DFT results

Within r2SCAN meta-GGA, RbTaO3 (space group R3m) is found to have a magnetic moment per atom of 0.00 Bohr magnetons per atom.
Within r2SCAN+rVV10, GaAlGeSiSe2 (space group No. 166) is found to have a magnetic moment per atom of 0.00 Bohr magnetons per atom.
Lu2ScSiC (space group No. 63) was studied in r2SCAN meta-GGA, where its magnetic moment per atom equals 0.00 Bohr magnetons per atom.
Within r2SCAN meta-GGA, Sr3Ca4O5(O2)2 (space group No. 139) is found to have a magnetic moment per atom of 0.00 Bohr magnetons per atom.
CoNiSi (space group No. 62) was studied in r2SCAN meta-GGA (remark: the magnetic order is undecided), where its magnetic moment per atom equals 0.42 Bohr magnetons per atom.
Within r2SCAN meta-GGA, Sr2Ir3Ga (space group No. 166) is found to have a magnetic moment per atom of 0.00 Bohr magnetons per atom.
NaTi5O10 (space group No. 10) was studied in r2SCAN meta-GGA (remark: the magnetic order is undecided), where its magnetic moment per atom equals 0.00 Bohr magnetons per atom.
In2TeSe2 (space group No. 109) was studied in r2SCAN+rVV10, where its magnetic moment per atom equals 0.00 Bohr magnetons per atom.
Within r2SCAN meta-GGA, Mg3(BO3)2 (magnesium orthoborate) (space group No. 58) is found to have a magnetic moment per atom of 0.00 Bohr magnetons per atom.
Ti11Si5 (space group No. 97) was studied in r2SCAN meta-GGA, where its magnetic moment per atom equals 0.00 Bohr magnetons per atom.
Within r2SCAN meta-GGA, Hf6N2Te (space group No. 20) is found to have a magnetic moment per atom of 0.00 Bohr magnetons per atom.
Within r2SCAN+rVV10, NaCa4B3N6 (space group No. 229) is found to have a magnetic moment per atom of 0.00 Bohr magnetons per atom.
PbCd4Al12S21 (space group No. 42) was studied in r2SCAN+rVV10, where its magnetic moment per atom equals 0.00 Bohr magnetons per atom.
Within r2SCAN meta-GGA, Lu2TiTa2Si4 (space group No. 92) is found to have a magnetic moment per atom of 0.00 Bohr magnetons per atom.
Within r2SCAN+rVV10, BiGaS3 (space group Pcca) is found to have a magnetic moment per atom of 0.00 Bohr magnetons per atom.
Within r2SCAN meta-GGA, SrY2Sc2Si2S (space group No. 123) (remark: the magnetic order is undecided) is found to have a magnetic moment per atom of 0.15 Bohr magnetons per atom.